Simulation summary

CuGaS2 in P-4m2, No. 115, constrained to the CuGaSe2 lattice | DFT-r2SCAN | minimum optical phonon frequency ω_min at the Γ point (imaginary modes negative): 66.48 1/cm
ordered Ra2SrSe2.5S0.5 in C2/m, No. 12 | DFT-PBEsol | E_form: -2.0 eV/atom
Se4TaV5 in Cmmm, No. 65 | r²SCAN+rVV10 | mean interatomic distance between vanadium and its 10 nearest neighbouring atoms: 2.709 angstrom
Al3Co2Ni in P4/mmm, No. 123 | DFT-HSE06 | DOS within ~0.2 eV of E_F: 0.223 states/eV per atom
C2F4Lu3Y in Cm, No. 8 | DFT-PBEsol (remark: doubtful) | average electronic part of the relative permittivity: 6.492 | directionally averaged long-wavelength refractive index: 2.548
B2PdPt in I-4m2, No. 119, P = 4.5 GPa | DFT-r2SCAN | a-axis lattice constant: 3.798 angstrom | lattice parameter c: 7.319 angstrom | mass per unit volume: 10.16 g/cm3 | ⟨d_NN⟩: 1.909 angstrom | mean distance between the palladium site and the 4 closest atoms: 2.143 angstrom
AgH6KRbRh in P3m1, No. 156 | PET-OMAD-S (machine-learned potential) | cell volume per atom: 15 Å^3/atom
AuRhS2 in R-3m, No. 166 | M06-SX | calculated electronic band gap: 2.0 eV